First-principles data

bixbyite In2O3 [Ia-3], Pt on In's site, S6-symmetric In site, charge +1, no free-carrier scattering, 1e20 defects/cm³ by PBEsol (partly with r2SCAN force constants) + T-matrix and Boltzmann transport (remark: the same calculation in r2SCAN missed its lab check on dopants that give free carriers; the defect's scattering is probably a little low) => lattice thermal conductivity at 300 K (with only the defect's force-constant change) 12.1 W/(m K)
wurtzite GaN [P63mc], In on Ga's site, neutral, averaged over directions by PBEsol (partly with r2SCAN force constants) + T-matrix and Boltzmann transport (remark: the same calculation in r2SCAN missed its lab check) => lattice thermal conductivity at 300 K (1e17 defects/cm³) 224 W/(m K), lattice thermal conductivity at 300 K (1e18 defects/cm³) 222 W/(m K), lattice thermal conductivity at 300 K (1e19 defects/cm³) 206 W/(m K), lattice thermal conductivity at 300 K (1e20 defects/cm³) 142 W/(m K), lattice thermal conductivity at 300 K (1e21 defects/cm³) 61.3 W/(m K)
4H-silicon carbide [No. 186], Zr_{C} center, 4H polytype, quasi-cubic (k) C site, charge +2, Zr relaxed off the site, no free-carrier scattering, 1e20 defects/cm³, averaged over directions by HSE06 (partly with r2SCAN force constants) + T-matrix and Boltzmann transport (remark: the same calculation in r2SCAN missed its lab check on dopants that give free carriers; from a small supercell, whose images affect the defect strongly) => lattice thermal conductivity at 300 K (with only the defect's mass change) 186 W/(m K)
cubic BAs [F-43m], interstitial Zn, charge +2, no free-carrier scattering, 1e20 defects/cm³ by PBEsol (partly with r2SCAN force constants) + T-matrix and Boltzmann transport (remark: the same calculation in r2SCAN missed its lab check on dopants that give free carriers) => lattice thermal conductivity at 300 K (free paths limited by boundaries to 20 nm) 16.3 W/(m K), lattice thermal conductivity at 300 K (free paths limited by boundaries to 100 nm) 37.5 W/(m K), lattice thermal conductivity at 300 K (free paths limited by boundaries to 1000 nm) 68.7 W/(m K)